DFT results

crystal  symmetry  system  method  remark  result  observed
Al(C2H5)3* → Al(C2H5)2* + C2H5* on Al/RuAl(100) (Al-terminated substrate, 14.9 added Al/nm²)  -  1.07 nm² cell  RPBE//rev-vdW-DF2  the layer is metastable; no saddle, as the path falls straight to the products; the top lies below the separated reactants or products  energy of the proposed path's top relative to the gas-phase reactant -0.14 eV  -
cubic rhodium (Rh)  Fm-3m  free-standing [111] nanowire (d = 0.8 nm), 24 atoms per repeat  r2SCAN  this method missed its lab check on elements' work functions; magnetic here, unlike the bulk, perhaps spuriously  work function 4.32 eV  -
[Sn(OH)(H2O)5]³⁺ complex in water  -  octahedral, singlet  B3LYP-D4/C-PCM with no outer waters  -  bond length from Sn to hydroxide 1.958 Å; shortest bond length from Sn to water 2.124 Å; longest bond length from Sn to water 2.139 Å  -
cubic diamond (carbon)  -  Va_C-O_C complex, charge -1, spin 3/2, about Cs symmetry, nucleus: C with 4 C at 1.54 to 1.55 Å, 6.1 Å from the atom with the most spin, mean of 2 alike  HSE06  the ground state is unsure  isotropic ¹³C hyperfine coupling a 10.4 MHz; axial ¹³C hyperfine coupling b (A∥ = a + 2b) 1.36 MHz; net spin on the atom (in its Voronoi cell) 0.031 electrons; net s spin on the atom (in its PAW sphere) 0.005 electrons; net p spin on the atom (in its PAW sphere) 0.019 electrons  -
amorphous SiO2 surface with an OH density of 4.1 nm⁻²  -  MoO2Cl2 adsorbed on a full inhibitor layer of trimethoxy(propyl)silane (bound by Si(nPr)(OMe)3 + H* → SiC5H13O2* + CH4O; 2.8 per nm²), less one molecule per cell,, 1.45 nm² cell  HSE06-D3(BJ)//r²SCAN+rVV10  not checked against measurements; one patch of a glass that a learned potential made; the slab has a lower form  molecular adsorption energy (negative if bound) -0.88 eV  -
HfO2:B (Pca2₁, 6.25% cation-site substitution, 1.56% of O sites vacant for charge balance)  -  stress-free, one quasi-random Hf30B2O63 cell, uniform polarization reversal with oxygen crossing the cation planes, through Pbcm  r2SCAN  the same calculation in r2SCAN+rVV10 missed its lab check; real films switch at far lower fields  intrinsic coercive field from the path's steepest slope (forward) 37.8 MV/cm; intrinsic coercive field from the path's steepest slope (backward) 25.1 MV/cm  -
O vacancy in amorphous In–Zn–O with a cation ratio In:Zn of 1:1  -  162-atom sample no. 2  r²SCAN + transition-state theory  a learned potential made the glass; not checked against measurements  log10 of the defect's diffusivity in cm²/s (at 100 °C, Fermi level at the conduction band minimum, with trapping at charge 0) -20.3; log10 of the defect's diffusivity in cm²/s (at 200 °C, Fermi level at the conduction band minimum, with trapping at charge 0) -16.5; log10 of the defect's diffusivity in cm²/s (at 300 °C, Fermi level at the conduction band minimum, with trapping at charge 0) -14.1; log10 of the defect's diffusivity in cm²/s (at 400 °C, Fermi level at the conduction band minimum, with trapping at charge 0) -12.4  -
CH3_ad → CH2_ad + H_ad on Ir(111) with a pre-existing CH3 adlayer of density 7.8 nm⁻²  -  1.03 nm² cell  rev-vdW-DF2  this method missed its lab check on clean surfaces' barriers  activation barrier from the adsorbed reactant 0.30 eV; energy of the transition state less that on the clean surface, both relative to the gas 1.03 eV  -
Cu(111) (clean surface)  -  reaction Ru(EtCp)2 → C14H17Ru* + H* (by C-H scission; Ru(EtCp)2 = bis(ethylcyclopentadienyl)ruthenium) at a full inhibitor layer of butylamine (bound by BuNH2 → C4H10N* + ½ H2; 6.1 per nm²), less one molecule per cell,, 1.48 nm² cell  optB88-vdW//r²SCAN+rVV10  not checked against measurements; an unconfirmed saddle  transition-state energy (relative to the separated reactants) 1.49 eV; activation barrier (from the adsorbed state) 2.51 eV; shift of the transition-state energy by the inhibitor (inhibited less uninhibited surface, each at its best site) 1.31 eV  -
cubic boron nitride (BN)  F-43m  γ-line for a rigid shift of 1/2[1-10] on the (111) plane, in the shuffle set, with 10×10²⁰ free electrons per cm³  r2SCAN  not checked against measurements  unstable stacking fault energy (relaxed only along the normal) 6804 mJ/m²; fraction of the slip at the energy's maximum (relaxed only along the normal) 0.5; greatest restoring stress (relaxed only along the normal) 84.99 GPa  -
conversion of MoO2Cl2(g) + 3 SiH4(g) into MoSi2(s) + SiCl2(g) + 4 H2(g) + 2 H2O(g)  -  -  RPBE//rev-vdW-DF2  this method missed its lab check, putting depositions too far uphill  electronic reaction energy -0.74 eV; reaction free energy with each gas at 1 bar (200 °C) -2.19 eV; reaction free energy with each gas at 1 bar (300 °C) -2.52 eV; reaction free energy with each gas at 1 bar (400 °C) -2.86 eV  -
amorphous indium gallium zinc oxide with an atomic ratio of In:Ga:Zn = 10:1:1  -  O atom (bonded to 3 In and 1 Ga; 3.41 Å from the defect) at an O vacancy (charge 0; the missing O was bonded to 4 In; nearest metals In at 2.0 Å, In at 2.0 Å, In at 2.5 Å, In at 3.0 Å and Zn at 3.4 Å)  LAK on r²SCAN geometries  such values missed their lab check; a learned potential made the glass; it may ionize in a larger cell  quadrupole coupling C_Q of ¹⁷O 1.81 MHz  -
amorphous Ga-Zn oxide (Ga:Zn = 1:1)  -  hydroxyl's H at interstitial H (charge +1)  r2SCAN  such values missed their lab check, which had only other elements; a learned potential made the glass; some sites include a lasting rearrangement of the glass  size of the quadrupole coupling C_Q of ²H (mean over 7 sites) 0.213 MHz; size of the quadrupole coupling C_Q of ²H (lowest of 7 sites) 0.122 MHz; size of the quadrupole coupling C_Q of ²H (highest of 7 sites) 0.287 MHz; scatter (1σ) of the size of the quadrupole coupling C_Q of ²H (over 7 sites) 0.066 MHz  -
amorphous InGaZnO4  -  Zn atom (bonded to 4 O; 3.83 Å from the defect) at an O vacancy (charge +2; the missing O was bonded to 1 In, 1 Ga and 2 Zn; nearest metals Zn at 1.9 Å, Ga at 2.1 Å, Zn at 2.5 Å, In at 3.0 Å and Ga at 3.1 Å)  r2SCAN  such values missed their lab check; a learned potential made the glass  quadrupole coupling C_Q of ⁶⁷Zn 21.1 MHz; field-gradient asymmetry η 0.17  -
bare W(110)  -  reaction [C5H14NSi]* + Ta(NMe2)5 → NMe2* + [C5H14NSi]Ta(NMe2)4* (Ta(NMe2)5 = pentakis(dimethylamido)tantalum) at a full inhibitor layer of (dimethylamino)trimethylsilane (bound by SiMe3(NMe2) → SiC5H14N* + ½ H2; 2.0 per nm²), 1.48 nm² cell  rev-vdW-DF2//r²SCAN+rVV10  not checked against measurements; from a constrained structure, not a true saddle  transition-state energy (relative to the separated reactants) 4.07 eV; activation barrier (from the adsorbed state) 4.61 eV  -
B4-type GaN with 25% of its cation sites occupied by Sc, columnar dopant ordering along the c axis  -  stress-free, Ga36Sc12N48 cell, uniform polarization reversal through the layered hexagonal structure  LDA  -  spontaneous polarization (half the charge switched along c) 123.2 μC/cm²  -
oxygen-deficient wurtzite ZnO (2.08% of O sites vacant, no charge compensation)  -  stress-free, Zn48O47 cell, single domain  LDA  not checked against measurements  elastic constant C11 214 GPa; elastic constant C12 131 GPa; elastic constant C13 116 GPa; elastic constant C33 232 GPa; elastic constant C44 38 GPa  -
cubic Laves phase Al2Sc  -  -  rev-vdW-DF2  -  energy of formation -0.5 eV per atom  formation enthalpy = -141.6 kJ/mol (reaction calorimetry)
hydrogenated amorphous silicon (a-Si:H) containing 10% hydrogen (H12Si108 supercell)  -  reaction Si-Si + H2 → Si-H + H-Si of one molecule with one Si-Si bond, at one 2.36 Å bond picked as typical, with the attacked Si bonded to 4 Si, and the leaving Si to 4 Si at angles of 88°, 102° and 111° to the bond  transition-state theory on r²SCAN+rVV10  not checked against measurements; a learned potential made the glass; other bonds change too; some cells of the glass have a lower form; no tunnelling or back reaction  log10 of the rate per bond in s⁻¹ (in equilibrium with the gas at 1 bar, 400 °C) -7.9; log10 of the rate per bond in s⁻¹ (in equilibrium with the gas at 1 bar, 900 °C) -1.5  -
HfZrO4  Pc  Fe on Hf's site, polar orthorhombic phase, Hf and Zr in alternate (001) planes, charge 0, spin 3, about C1 symmetry, nucleus: O with 2 Zr at 2.02 to 2.15 Å and 1 Fe at 2.03 Å, 2.03 Å from the atom with the most spin  r²SCAN on HSE06 geometries  a lower, rearranged state exists; the sign means little, as η is near 1  quadrupole coupling eQVzz/h of ¹⁷O -2.03 MHz  -
the reaction PO* → O* + P* on Mo(321)  -  -  rev-vdW-DF2  this method missed its lab check  activation barrier from the adsorbed reactant 0.01 eV  -
H_O (one H on an O site) in amorphous Ga2O3  -  charge -1, with H bonded to Ga at 1.54 Å, Ga at 2.13 Å, and 2.32 Å from the nearest O  r2SCAN  a learned potential made the glass; this method's wavenumbers just missed their lab check  highest harmonic wavenumber of H 2050 cm-1; Bader charge of H -0.41 e  -
surface decomposition of MoOI* to MoI* + O* on the Si termination of Mo3Si(110)  -  -  RPBE//rev-vdW-DF2  -  activation barrier from the adsorbed reactant 0.86 eV  -
the reaction CH3NHCH2CH2N(CH3)CH3* → CH3N(CH3)CH2CH2NCH3* + H* on Si-terminated CoSi2(111)  -  -  harmonic transition-state theory on rev-vdW-DF2  this method missed its lab check on barriers  log10 of the forward rate constant in s⁻¹ (200 °C) 7.5; log10 of the forward rate constant in s⁻¹ (300 °C) 8.5; log10 of the forward rate constant in s⁻¹ (400 °C) 9.3; log10 of the backward rate constant in s⁻¹ (300 °C, per site at unit coverages) 5.9; log10 of the reaction probability per collision from the gas (300 °C) 0.0  -